Simulation summary

According to r2SCAN meta-GGA, half-Heusler ScNiBi (F-43m, cubic) has a B_0 of 99 GPa.